Substitutional S on the Se site in As3 Sc4 Se1 (Cmmm, #65) (1/4 substitution) was studied in DFT-r2SCAN, where its substitutional energy equals -0.44 eV.